{"formula": "pyrite-type magnesium ditelluride", "sg": "Pa-3, No. 205", "xc": "G₀W₀@r2SCAN (with r2SCAN's spin-orbit coupling added)", "calculated minimum direct band gap (G0W0+SOC) [eV]": 2.10, "calculated offset of the smallest direct gap above the band gap in G0W0 with SOC [eV]": 0.00}
{"formula": "SrMg7Hg8Zn16Se32", "sg": "P-42m, No. 111", "xc": "HSEsol", "magnetic moment [μ_B/atom]": 0.00}
{"formula": "Bi3AuSe2", "sg": "Cmmm", "xc": "r2SCAN+rVV10", "shear modulus G [GPa]": 21, "E [GPa]": 55}
{"formula": "Fr3As2Cl9", "sg": "Pnma", "xc": "r2SCAN+rVV10", "hydrogenic donor binding energy [meV]": 62.48, "donor Bohr radius [Å]": 7.7, "static dielectric constant for point-charge screening": 16.8}